We ran transition-state theory on r2SCAN+rVV10 on the reaction Hf(NMe2)4 → Hf(NMe2)3* + NMe2* (Hf(NMe2)4 = tetrakis(dimethylamido)hafnium) at a full inhibitor layer of acetylacetone (enol) (bound by Hacac → C5H7O2* + ½ H2; 2.7 per nm²), less one molecule per cell, on clean Cu(111) surface (1.48 nm² cell, gas at 10 Pa) (remark: not checked against measurements; the inhibitors move aside, over an unknown barrier; with estimated vibrations) and found that its log10 of the attempt frequency for reaction from the adsorbed state in s⁻¹ at 250 °C is 13.1 and its log k (base 10, k in s⁻¹) for the surface reaction from the adsorbed state at 250 °C is 2.7.
We ran DFT (LDA) on GaN with 16.7% cation-site Lu doping in the layered-hexagonal (h-BN-type) phase, layers held planar (clamped to the wurtzite phase's (0001) plane at -2% biaxial strain, one quasi-random Ga40Lu8N48 cell) (remark: the same calculation in HSE06 missed its lab check) and found that its calculated VBM–CBM gap (counting any defect levels) is 1.86 eV.
We ran HSE06 on r2SCAN geometries (VASP) on As on Si's site at the intrinsic stacking fault on (111) in Si (space group Fd-3m) (charge 0, with its carrier, as in a heavily doped crystal, relative to its site in the bulk) (remark: not checked against measurements; the cell has little or no gap; may be wrong, to judge by measurements) and found that its relative energy of the site with local hexagonal stacking at a distance of 0.4 Å from the middle of the fault is -0.044 eV and its relative energy of the site with local hexagonal stacking at a distance of 2.8 Å from the middle of the fault is 0.006 eV.
We ran r2SCAN ΔSCF on r2SCAN+rVV10 geometries on a C atom (in C2F3O2; bonded to 3 F and C) of reacted CF3COOH (split into C2F3O2 (on Al) and H (on O)) on clean α-Al₂O₃(0001) surface (coverage 0.73 per nm²) (remark: not checked against measurements; other products may be lower; less sure, as electrons probably drifted into a level that the hole pulls down) and found that its C 1s XPS chemical shift referenced to the C atom bonded to C and 3 F in the free CF₃COOH molecule is -1.09 eV and its core-hole screening contribution to the C 1s binding energy shift with respect to C bound to 3 F and another C in gaseous CF₃COOH is -1.28 eV.
When CaSi (calcium monosilicide) (space group Cmcm) (0.2 at.% excess Si) is calculated with PBEsol + transition-state theory with r2SCAN vibrations (remark: the same calculation in r2SCAN missed its lab check on diffusion in compounds; a lower path may exist), the Ea of the formula-unit net-transport diffusivity (not tracer) at 300 °C, ∥ b is 1.78 eV, the log10[Df.u. (cm² s⁻¹)] for net mass transport, not tracer diffusion, at 100 °C, ∥ b is -26.1, the log10[Df.u. (cm² s⁻¹)] for net mass transport, not tracer diffusion, at 300 °C, ∥ b is -17.6 and the log10[Df.u. (cm² s⁻¹)] for net mass transport, not tracer diffusion, at 400 °C, ∥ b is -15.3.
When interstitial Li in α-gallium oxide (space group R3̄c) (charge +1, no free-carrier scattering, 1e20 defects/cm³) is calculated with r2SCAN + T-matrix and Boltzmann transport (remark: this method missed its lab check on dopants that give free carriers; the defect's scattering is probably a little low), the mean defect scattering rate of 1.5 THz phonons is 0.50 ns⁻¹, the mean defect scattering rate of 2 THz phonons is 1.6 ns⁻¹, the mean defect scattering rate of 3 THz phonons is 13 ns⁻¹, the mean defect scattering rate of 4 THz phonons is 61 ns⁻¹, the mean defect scattering rate of 6 THz phonons is 53 ns⁻¹ and the mean defect scattering rate of 8 THz phonons is 99 ns⁻¹.
When [Mo(NH₃)(H₂O)₅]3+ (solvent: water) (octahedral, quartet) is calculated with ωB97M-V/SMD//B3LYP-D4 with no outer waters, the IAO partial charge of Mo is 1.58 e, the intrinsic atomic orbital charge on the ammonia ligand is 0.29 e, the IAO charge per coordinated H2O (avg.) is 0.22 e, the maximum hydrogen IAO charge is 0.455 e and the spin population on Mo is 2.92.
We ran binary-encounter-Bethe (BEB) theory on Hartree-Fock orbitals with an ωB97M-V threshold on gaseous C2H3 (name: vinyl radical) and found that its maximum total ionisation cross section by electron impact is 5.14 Å².
We ran DD-RSH-CAM on Ag replacing Zn in zincite (zinc oxide) (remark: this method missed its lab check on levels) and found that its zero-phonon line (ZPL) for electron capture at q = 0 is 1.93 eV, its Franck–Condon shift for electron capture at charge 0 is 0.90 eV, its mean phonon energy of the q → q − 1 electron-capture transition with q = 0 is 63 meV, its lower limit of the Huang-Rhys parameter for electron capture at q = 0 is 14.3, its classical energy barrier to non-radiative electron capture by the defect in charge state 0 is 0.30 eV and its emission peak energy for radiative electron capture in charge state 0 is 1.03 eV.
When interstitial Ru in TaSi₂ (tantalum disilicide) (space group P6₂22) is calculated with DFT (r2SCAN) (remark: not checked against measurements), the Ru defect formation energy (reference: elemental bulk Ru) is 2.75 eV.
When interstitial B in alpha-quartz SiO2 (space group P3221) (charge +3, atom: O with 1 B at 1.51 Å and 2 Si at 1.74 to 1.77 Å, 1.5 Å from the defect) is calculated with PBEsol ΔSCF on r2SCAN geometries (remark: such values missed their lab check), the ΔEB(O 1s) relative to the perfect crystal is 5.16 eV.
We ran HSE06 on r2SCAN geometries on Ga on As's site at the As core of the 30° Shockley partial in GaAs (space group F-43m) (Burgers vector 1/6⟨112⟩, line along ⟨110⟩, glide plane (111), core structure: glide set, with its core atoms paired along the line, one defect per 16.0 Å of line) (remark: not checked against measurements; includes the potential of a charged line, which depends on the cell) and found that its Fermi level above the bulk VBM at which the defect at the core changes between charge states 0 and -1 is 0.46 eV and its Fermi level above the bulk VBM at which the defect at the core changes between charge states -1 and -2 is 0.72 eV.
When an In atom (bonded to 6 O; 3.55 Å from the defect) at interstitial H (charge -1; as H on metal; nearest metals In at 1.8 Å, In at 1.8 Å, In at 3.2 Å, In at 3.3 Å and In at 3.5 Å) in amorphous 10:1:1 indium-gallium-zinc oxide is calculated with HSE06 on r2SCAN geometries (remark: such values missed their lab check, which had only other elements; a learned potential made the glass; usually not the lowest form at this charge; includes a lasting rearrangement of the glass), the quadrupole coupling constant C_Q of ¹¹⁵In is 135 MHz.
When the gas-phase reaction AlMe2Et → AlHMe2 + C2H4 is calculated with ωB97M-V//PBE0-D3(BJ) (remark: not checked against measurements), the enthalpy of reaction at 298 K is 120.6 kJ/mol, the ΔrG (298 K, 1 bar) is 82 kJ/mol, the ΔrG (500 K, 1 bar) is 54 kJ/mol and the ΔrG (700 K, 1 bar) is 27 kJ/mol.
We ran ωB97M-V/SMD//B3LYP-D4 on the second transition state in the aqueous cleavage of the Ge-O bond of Ge(OH)3-OGe(OH)3 (a cluster model of GeO2) by HF2⁻ with NH4⁺ (3 further explicit waters, etchant at 1 mol/L, its parts already together, associative path; at this point: H transfer) and found that its Ge–O(leaving group) Wiberg bond index is 0.47, its q_IAO(central Ge) is 1.77 e and its IAO charge on the leaving O is -0.86 e.
When the reaction Ta(NMe2)5 → C10H29N5Ta* + H* (by C-H scission; Ta(NMe2)5 = pentakis(dimethylamido)tantalum) at a full inhibitor layer of butanethiol (bound by BuSH → C4H9S* + ½ H2; 5.7 per nm²) on bare Ru(0001) (1.57 nm² cell) is calculated with optB88-vdW//r2SCAN+rVV10 (remark: not checked against measurements; a surface atom is drawn up, over an unknown barrier; from a constrained structure, not a true saddle), the apparent activation energy relative to the separated reactants is 5.48 eV, the barrier height measured from the adsorbed state is 6.37 eV and the shift of the transition-state energy by the inhibitor, inhibited less uninhibited surface, each at its best site is 6.79 eV.
When a N vacancy defect in c-boron nitride (in its lowest form at each charge) is calculated with DD-r2SCAN (remark: not checked against measurements), the (-/0) CTL above the VBM is 5.19 eV, the dε(0/-1)/dP, referenced to the VBM is 2 meV/GPa and the pressure coefficient of the depth of the (0/-1) charge transition level below the conduction band edge is 2 meV/GPa.
When interstitial H in amorphous InGaZnO4 (cooled at 3 K/ps) (mean over O sites bonded to 3 In + 1 Ga) is calculated with DFT (r2SCAN) (remark: a learned potential made the glass; not checked against measurements), the ΔE relative to the O-site average, q = +1 is 0.30 eV.
When vacancy-compensated Y-doped Pca2₁ Hf₀.₅Zr₀.₅O₂, Y on 6.25% of cation sites and vacancies on 1.56% of O sites ((111) film at +3% biaxial strain, one quasi-random Hf15Zr15Y2O63 cell, uniform polarization reversal through the tetragonal structure) is calculated with HSE06 on r2SCAN+rVV10 geometries (remark: the tetragonal structure is distorted), the calculated VBM–CBM gap (at the transition state) is 5.16 eV.
When an In atom (neighbours O at 2.09, 2.11, 2.16, 2.16, 2.24 and 2.32 Å; nearest metal Ga at 2.91 Å) in amorphous 1:3:2 indium-gallium-zinc oxide (defect-free, quenched sample 3) is calculated with HSE06 ΔSCF on r2SCAN geometries (remark: not checked against measurements; a learned potential made the glass), the In 3d BE shift vs. mean In BE of the defect-free film is -0.23 eV.
When Cl⁻ formation from gas-phase SiHCl₂⁻ by neutral loss of SiHCl is calculated with ωB97M-V//ωB97X-D3(BJ) (remark: not checked against measurements), the ΔE_diss(0 K) is 2.09 eV.
When solute S at the Mo(110)/bcc-Ta(110) CSL heterointerface (substituting on the most compressed Mo site, one solute atom per 0.63 nm², matched at 9:8 surface cells, rotated by 19.5°, Ta strained by 1.1% and 1.1%) is calculated with DFT (r2SCAN) (remark: not checked against measurements; an idealized interface, with no sites tried inside the Ta; an atom of the conductor has entered the other material), the E_seg relative to a substitutional site in bulk Mo (negative if bound) is -0.08 eV.
We ran DFT (PBEsol) on disorder due to antisite defects in Pd₂Si (palladium silicide) (space group P6̄2m) (long-range order parameter 0.76, where 1 is ordered and 0 random) (remark: part may come from the host's own distortion; the lattice partly rebuilt itself on relaxing; a cell changed shape, which a film might not allow; not fully relaxed) and found that its RMS atomic displacement from lattice sites is 0.66 angstrom and its largest principal strain against the perfect crystal at equal volume (in any cell, uncertain by up to 2 points) is 7.9 %.
When ruthenium at the [11̄0] tilt Σ3 (112) symmetric coincidence-site-lattice grain boundary in BCC Mo (one solute atom per 0.73 nm²) is calculated with DFT (PBEsol) (remark: the same calculation in r2SCAN missed its lab check), the solute binding energy at the most stable site relative to a substitutional site in bulk Mo, negative if bound is -0.42 eV.
When a neutral C vacancy defect in WC (tungsten carbide) (space group P6̄m2) (removed C referred to the pure element) is calculated with PBEsol on rescaled r2SCAN geometries (remark: not checked against measurements), the E_f is 2.61 eV.
We ran DFT (r2SCAN) on InGaZnO4 (R3m) with Sr on 25% of the Zn sites (3.1×10²¹ cm⁻³) (crystal with Ga and Zn in separate layers, periodic array of neutral dopants, at the undoped r2SCAN lattice, site symmetry 3m) (remark: not checked against measurements) and found that its average distance from Sr to its nearest neighbors is 2.263 angstrom, its smallest interatomic separation between Sr and its nearest neighbors (NN) is 2.237 angstrom, its largest distance from Sr to a nearest neighbor is 2.272 angstrom, its shift of Sr away from its nominal lattice site is 0.09 angstrom and its ⟨dNN⟩ of the replaced atom in the pure host is 1.987 angstrom.
We ran unimolecular rate theory on ωB97M(2)//PBE0-D3(BJ) on gaseous SiH4 (10 Pa in 100 Pa of N2) (remark: the same calculation in ωB97M-V missed its lab check on main-group rates) and found that its lg(k/s⁻¹) at 100 °C, total for one-step unimolecular decomposition is -22.1, its lg(k/s⁻¹) at 200 °C, total for one-step unimolecular decomposition is -14.9, its lg(k/s⁻¹) at 300 °C, total for one-step unimolecular decomposition is -10.2, its lg(k/s⁻¹) at 400 °C, total for one-step unimolecular decomposition is -7.0 and its onset temperature of one-step unimolecular decomposition, criterion k_tot = 0.01 s⁻¹ is 655 °C.
When a Si atom (bonded to 1 O at 1.64 Å and 3 Si at 2.38 to 2.47 Å; 1.3 Å from the defect's centre; 0.2 Å into the Si from the Si/SiO2 interface at the channel's lower face) at an O vacancy (charge 0; 0.9 Å into the amorphous SiO2 from the Si/SiO2 interface at the channel's lower face) in a stack of HfO2/SiO2 on Si(001) is calculated with PBEsol ΔSCF on HSE06 geometries (remark: atoms' shifts narrowly missed their lab check; one small model of the interface; the frozen core made Si's shifts 12% too large in test molecules), the Si 2p XPS chemical shift from the mean binding energy inside the defect-free silicon is 1.04 eV, the initial-state component of the Si 2p binding-energy shift, referenced to the average peak position inside the pristine silicon is 0.68 eV and the final-state relaxation part of the Si 2p chemical shift vs. the average line inside defect-free silicon is 0.36 eV.
We ran HSE06 (partly with r2SCAN force constants) + T-matrix and Boltzmann transport on O replacing C in beta-silicon carbide (charge +1, 1 unpaired electron, no free-carrier scattering, 1e20 defects/cm³, 300 K, relaxation-time approximation) (remark: the same calculation in r2SCAN missed its lab check on dopants that give free carriers; the defect's scattering is probably a little low; leaves out scattering by the defect's spin or reorientation) and found that its phonon frequency at 50% thermal conductivity accumulation is 3.6 THz and its phonon MFP at 50% thermal conductivity accumulation is 430 nm.
When the gas-phase dissociation TiFCl2⁻ → TiFCl⁻ + Cl is calculated with ωB97M-V//ωB97X-D3(BJ) (remark: not checked against measurements; a ground state's spin is unsure), the ΔE_diss(0 K) is 5.22 eV.
When a C dangling bond on a top-layer C_Si antisite back-bonded to three C atoms near the polar-face SiO₂/4H-SiC interface (model 4) (0.9 Å into the 4H-SiC from interface 1, the Si face, (0001), of 4H-SiC against SiO2, total charge 0, reaction: C• + H2S → C-SH + H) is calculated with hybrid DFT (HSE06) (remark: one path at one site in one model; the released atom ends up bonded, not free; not checked against measurements), the activation barrier in the forward direction is 1.02 eV, the reverse barrier is 2.32 eV and the ΔE_rxn is -1.30 eV.
We ran PBE0-D3(BJ) on gaseous Sc(nPr)3 and found that its Sc-C bond distance, center to ligand is 2.189 angstrom, its partial charge on the central Sc from IAO population analysis is 1.24 e and its central-atom Sc charge from Bader charge analysis is 1.83 e.